We ran DFT-HSE06 on ordered In<sub>0.8</sub>Al<sub>0.2</sub>P<sub>0.2</sub>As<sub>0.8</sub> (Imm2) (at a pressure of 1.5 GPa) and found that its atomic volume is 26.1 Å^3/atom.
When W<sub>4</sub>V<sub>2</sub>CN (P-3m1) (at the lattice parameters of Ti<sub>4</sub>V<sub>2</sub>CN) is calculated with DFT-PBEsol, the density of electronic states g(E) within roughly 0.2 eV on either side of the Fermi level is 0.850 states/eV per atom.